DFT results

| Compound | Symmetry | System | Functional | Remark | Result |
|---|---|---|---|---|---|
| monoclinic platinum silicide Pt3Si | C2/m, monoclinic | (110) facet, 9.1 Å thick | r²SCAN | - | surface energy 1.53 J/m² |
| monoclinic ordered CdS0.5Se0.5 | Cm, monoclinic | - | r²SCAN | - | lattice constant a 15.67 Å; lattice constant b 4.253 Å; lattice constant c 7.361 Å |
| rhombohedral Ir3Rh3Pt intermetallic | R-3, rhombohedral | (0001) facet, 8.8 Å thick | GGA-PBEsol | - | work function 5.49 eV |
| monoclinic barium silver iridium fluoride BaAg2IrF8 | P2/m, monoclinic | neutral Li in an interstitial position, supercell of 36 atoms | r2SCAN+D3(BJ)-ATM | doubtful: the average over energy may be far from the value at the Fermi level itself, and can even change the other way | density of states within about 0.4 eV of the Fermi level 0.233 states/eV per atom |
| trigonal BaCuTeO6 | P312, trigonal | - | r²SCAN | - | formation energy -1.44 eV per atom |
| hexagonal ruthenium boride Ru2B3 | P6_3/mmc, hexagonal | Au replacing Ru, 1 out of 16 | PET-OMat-S (machine-learned potential) | - | substitution energy 3.73 eV |
| Zr3Ni4Si2Ge2 | Cm | - | r²SCAN | - | calculated band gap 0.00 eV |
| silicon | - | substitutional Br dopant, 1 out of 54 | r2SCAN-L | doubtful | substitution energy 2.86 eV |